DFT results

According to PBEsol, BaSr3Po4 in Pm-3m has a longitudinal speed of sound in a polycrystal of 2.918 km/s, a transverse speed of sound in a polycrystal of 1.669 km/s and an elastic Debye temperature of 161.2 K.
At the PET-MAD-S 1.6 (machine-learned potential) level, AgBC4N4 in P-43m shows a longitudinal speed of sound in a polycrystal of 4.830 km/s, a transverse speed of sound in a polycrystal of 1.285 km/s and an elastic Debye temperature of 164.2 K.
According to PBEsol, Sc6GeTe3S2 in C2 has a longitudinal speed of sound in a polycrystal of 5.203 km/s, a transverse speed of sound in a polycrystal of 2.958 km/s and an elastic Debye temperature of 353.6 K.
According to PBEsol, Be3ZnTe2S2 in Cmm2 has a longitudinal speed of sound in a polycrystal of 5.347 km/s, a transverse speed of sound in a polycrystal of 3.083 km/s and an elastic Debye temperature of 380.4 K.
At the PBEsol level, Mg6NiO8 in Fm-3m shows a longitudinal speed of sound in a polycrystal of 8.733 km/s, a transverse speed of sound in a polycrystal of 5.314 km/s and an elastic Debye temperature of 820.1 K.
At the PBEsol level, BaSr2Mg3O6 in C2 shows a longitudinal speed of sound in a polycrystal of 5.731 km/s, a transverse speed of sound in a polycrystal of 3.008 km/s and an elastic Debye temperature of 400.2 K.
According to PET-OMat-S (machine-learned potential), LaYCu2 in Fm-3m has a longitudinal speed of sound in a polycrystal of 3.710 km/s, a transverse speed of sound in a polycrystal of 1.823 km/s and an elastic Debye temperature of 215.1 K.
According to r2SCAN, InAlBP3 in Imm2 has a longitudinal speed of sound in a polycrystal of 6.828 km/s, a transverse speed of sound in a polycrystal of 3.874 km/s and an elastic Debye temperature of 481.7 K.